{"formula": "pristine (010) facet of β-phase Ga₂O₃", "case": "surface Ga atom (bonded to H and 3 O; 0.1 Å above the adsorbate-free surface's top heavy atom) beside reacted Si2H6 (split into H5Si2 (on O) and H (on Ga)), coverage 0.73 per nm²", "xc": "HSE06 ΔSCF on r²SCAN+rVV10 geometries", "remark": "its lab check passed, but had no case like this; the surface is metastable, as it has a lower form; other products may be lower", "ΔEB(Ga 2p3/2) relative to the substrate line [eV]": 0.07}
{"formula": "a-InGaZnO₄ (6.9 OH/nm²)", "case": "surface Ga atom (bonded to 4 O, and to N of the adsorbate; 1.1 Å below the adsorbate-free surface's top heavy atom) beside the adsorbed product of the step O-Ga(NMe2)2* + H2O → O-Ga(NMe2)(OH)* + HNMe2 (earlier: Ga(NMe2)3 monomer binds at O-H and loses NMe2 as HNMe2), coverage 0.86 per nm²", "xc": "r²SCAN ΔSCF on r²SCAN+rVV10 geometries", "remark": "its lab check passed, but had no case like this; one small patch, and a learned potential made the glass; the surface is metastable, as it has a lower form; the product may have lower forms", "ΔEB(Ga 2p3/2) relative to the substrate line [eV]": 0.28, "initial-state term of ΔEB(Ga 2p3/2) relative to the substrate line [eV]": 0.03, "Ga 2p3/2 final-state shift vs. the substrate line [eV]": 0.25}